With HSE06, we obtain for an N vacancy with added 2 F near the interface of SiO2 on the polar faces of GaN (1.3 Å into the GaN from interface 1, the Ga face, (0001), of GaN against SiO2) (remark: one site in one model; the defect moves or rebonds away from this site; includes a wider rearrangement of the stack; a lower state of another sort isn't counted; its rebonding leaves an atom further out short of a bond; not checked against measurements) a passivation reaction energy (negative if exothermic) exchanging atoms with F2 molecules (Fermi level at mid-gap of GaN) of -6.96 eV and a passivation reaction energy (negative if exothermic) from 2 HF, releasing H2 (Fermi level at mid-gap of GaN) of -1.15 eV.
With r²SCAN, we obtain for an O vacancy decorated with 2 F atoms in the interfacial region of GeO2 on Ge(001) (0.4 Å into the amorphous GeO2 from interface 1) (remark: one site in one model; not checked against measurements) a passivation reaction energy (negative if exothermic) exchanging atoms with F2 molecules (Fermi level at mid-gap of Ge) of -7.33 eV and a passivation reaction energy (negative if exothermic) from 2 HF, releasing H2 (Fermi level at mid-gap of Ge) of -1.70 eV.
Calculations on a regular Si-Si bond with added 2 F near the interface of SiO2 on relaxed Si0.5Ge0.5(001) (0.7 Å into the Si0.5Ge0.5 from interface 2) with r²SCAN (remark: one site in one model; not checked against measurements) yield a passivation reaction energy (negative if exothermic) exchanging atoms with F2 molecules (Fermi level at mid-gap of Si0.5Ge0.5) of -7.91 eV and a passivation reaction energy (negative if exothermic) from 2 HF, releasing H2 (Fermi level at mid-gap of Si0.5Ge0.5) of -2.28 eV.
With HISS, we obtain for a V_O–F complex near the o-Hf0.5Zr0.5O2(100)/a-SiO2 interface (0.3 Å into the orthorhombic Hf0.5Zr0.5O2 from interface 2) (remark: one site in one model; the defect moves or rebonds away from this site; includes a wider rearrangement of the stack; not checked against measurements) a passivation reaction energy (negative if exothermic) exchanging atoms with F2 molecules (Fermi level at mid-gap of orthorhombic Hf0.5Zr0.5O2) of -3.84 eV and a passivation reaction energy (negative if exothermic) from HF, releasing 1/2 H2 (Fermi level at mid-gap of orthorhombic Hf0.5Zr0.5O2) of -0.80 eV.